Computed values

Ga₂Al₃P₃Sb₂ (space group R3m)
functional: DFT (r2SCAN)
lowest Γ-point phonon frequency excluding acoustic modes (imaginary reported as negative): 41.41 cm⁻¹

Ta₂AgCu (space group P4mm)
functional: rVV10
remark: doubtful: it includes the strain energy of another functional's geometry
heat of formation: 0.25 eV per atom

Al₆As₅Sb (space group P4̄m2)
functional: TM
remark: doubtful
electron band mass: 0.31 m_e

Al₄AsO₃ (space group I4/mmm)
functional: HISS
remark: without LO-TO splitting
ω_max(Γ): 797 cm⁻¹

TiVZn₄ (space group F4̄3m)
functional: MACE-MPA-0 (machine-learned potential)
remark: not the ground state
K0: 125 GPa

BClBrI (space group P2₁/m)
functional: rVV10
V/N: 31.2 Å^3/atom

YAu5 (space group P4/mmm)
functional: DFT (r2SCAN)
heat of formation: -0.44 eV per atom

BiSb₃Se₄Te₂ (space group Cm)
functional: optB86b-vdW
remark: doubtful: it includes the strain energy of another functional's geometry
Sb₂Se₂Te–Bi₂Se₂Te mixing energy (R3m endmembers as reference): 6.770 meV per atom

Zn₂ScAl₃O₈ (space group R3̄m)
functional: DFT (r2SCAN)
V/N: 10.0 Å^3/atom

montroydite (HgO) (space group Pnma)
functional: rev-vdW-DF2
E − E(P3221): -1.17 meV per atom

Ba3CaTe4 (space group Cmmm), -1% biaxial strain in the (001) plane
functional: DFT-PBEsol
εs: 13.6

La₃Mg₂Ga (space group P3̄m1)
functional: hybrid DFT (HSE06)
lowest Γ-point phonon frequency excluding acoustic modes (imaginary reported as negative): 57.34 cm⁻¹

Ni₃In₂Ag (space group P6/mmm)
functional: DFT-PBEsol
elastic stiffness coefficient c33: 222.9 GPa
elastic stiffness coefficient c44: 41.11 GPa
direction-averaged ωp: 5.029 eV
intraband plasma frequency ωp (E ∥ ab): 4.150 eV
ħω_p,c: 6.435 eV
orientation-averaged ρλ product: 9.471 10⁻¹⁶ Ω m²

Pb4Zn2Se3Te3 (space group Cm)
functional: DFT-PBEsol
remark: without LO-TO splitting
ω_max(Γ): 221 cm⁻¹

Ba₂La₄SO₇ (space group R3m), +3% biaxial strain parallel to (0001)
functional: DD-RSH-CAM
calculated Eg: 5.64 eV

ScBN2 (space group P2/m)
functional: DFT-PBEsol
calculated Eg: 0.00 eV